Computed values

Li4Ta3NbO12 in R3, rhombohedral by DFT-HSE06 (remark: doubtful: it includes the strain energy of another functional's geometry) => ΔE_mix vs. R3c LiNbO3 and R3c LiTaO3 1.684 meV/atom
Li2TaNbO6 in R3, rhombohedral by LAK (remark: doubtful: it includes the strain energy of another functional's geometry) => ΔE_mix vs. R3c LiNbO3 and R3c LiTaO3 3.385 meV/atom